- Ti4NiBi2 (I4/mcm): r²SCAN+rVV10 largest atomic moment 0.44 μB, magnetisation 0.00 T, size of the spin polarisation at Fermi level 0.0 %, lead of parallel spins over the best other order -10.7 meV per magnetic atom
- La5Pb3I (P6_3/mcm, #193): DFT-PBE largest atomic moment 0.28 μB, magnetisation 0.07 T, size of the spin polarisation at Fermi level 44 %, lead of parallel spins over the best other order 9 meV per magnetic atom
- CaFe12 (I4/mmm, #139): DFT (r2SCAN) largest atomic moment 2.92 μB, magnetisation 2.11 T, size of the spin polarisation at Fermi level 66 %, lead of parallel spins over the best other order 155 meV per magnetic atom
- MnBrCl2 (C2/m, #12): r²SCAN+U+rVV10 largest atomic moment 3.79 μB, magnetisation 0.00 T, lead of parallel spins over the best other order -11 meV per magnetic atom
- Cr2Ta4O13 (C2/m, #12): r²SCAN+U largest atomic moment 2.37 μB, magnetisation 0.00 T, lead of parallel spins over the best other order -1 meV per magnetic atom
- LiCuMnS2 (Fdd2): DFT (r2SCAN) largest atomic moment 4.05 μB, magnetisation 0.00 T, lead of parallel spins over the best other order -124 meV per magnetic atom
- Rb2NaNiF6 (I4/mmm, #139): r²SCAN+U (remark: the magnetic order is undecided) largest atomic moment 0.91 μB, magnetisation 0.08 T, lead of parallel spins over the best other order 1 meV per magnetic atom
- LaMn2As2 (I4/mmm): DFT (r2SCAN) largest atomic moment 3.77 μB, magnetisation 0.00 T, size of the spin polarisation at Fermi level 0.0 %, lead of parallel spins over the best other order -240 meV per magnetic atom